Compound, Space group, System, Theory, Remark, IP [eV], observed
IKO3, "P2_1/m, no. 11", "(010)-oriented surface, 6.4 Å film", HSE06@PBE, -, 7.7, -
MnPt2Se6, "C2/m, no. 12", "2D slab, 1 layer", HLE16, -, 6.7, -
GeLi2S4Sr, "I-42m, no. 121", "(100)-oriented surface, 13.0 Å film", GGA-PBEsol, -, 6.4, -
Hf3PtS8, -, sheet, GGA-PBEsol, -, 6.1, -
ZnSe (zinc monoselenide), "R3m, no. 160", "(11-20)-oriented surface, 6.0 Å film", HSE, -, 6.5, ZnSe (phase not stated): ionisation energy 6.82 eV (photothreshold)
Cu2ZrS3, -, sheet, DFT-LDA, -, 5.6, -
AsCaMgSbSr, "Cmc2_1, no. 36", "(100)-oriented surface, 9.0 Å film", DFT-LDA, -, 3.5, -
Mo4S5Se2Te, "Pm, no. 6", "2D slab, 3 layers", r²SCAN+D3(BJ)-ATM+SOC, doubtful, 4.3, -
AgI2Tl, "I4/mcm, no. 140", "(100)-oriented surface, 8.2 Å film", r²SCAN, -, 6.2, -
Li2PdBr6, P-31m, "sheet, 2 layers", TASK, -, 7.6, -
AgAlMg2S4, "I-42m, no. 121", "(100)-oriented surface, 5.7 Å film", HSE, -, 6.8, -
SnAs, R3m, "sheet, 2 layers", DFT-LDA, -, 4.8, -
CdPb3S4, "Imm2, no. 44", "(100)-oriented surface, 8.1 Å film", HSE12+SOC, -, 5.5, -
ordered FrBr0.4I0.6, "C2/m, no. 12", "(110)-oriented surface, 5.1 Å film", HSE, -, 6.0, -
InO4Ru, "P2/c, no. 13", "(010)-oriented surface, 11.4 Å film", r²SCAN, not the ground state, 5.8, -
CsVCl6, F-43m, "(110) surface, 14.2 Å film", GGA-PBEsol, -, 7.1, -
InO3Sc, "R3m, no. 160", "(11-20)-oriented surface, 6.8 Å film", r²SCAN, -, 6.3, -
AlGa4InSb6, "Cm, no. 8", "(010)-oriented surface, 13.1 Å film", HISS+SOC, -, 5.1, -
BaNbRhO6, P312, "(11-20) surface, 10.5 Å film", r²SCAN, -, 6.1, -
N3ScY2, "Immm, no. 71", "(010)-oriented surface, 9.5 Å film", HISS, -, 4.0, -
FLaO3Se, "P2_1/m, no. 11", "(010)-oriented surface, 3.7 Å film", r²SCAN, -, 6.3, -
CdCu2GeSSe3, "Cm, no. 8", "(010)-oriented surface, 16.0 Å film", r²SCAN, -, 5.4, -
Al2MgSe4, "R-3m, no. 166", "2D slab, 2 layers", HSE03+SOC, -, 5.2, -
GeK2MgS4, "I-42m, no. 121", "(100)-oriented surface, 11.4 Å film", mBEEF, -, 6.6, -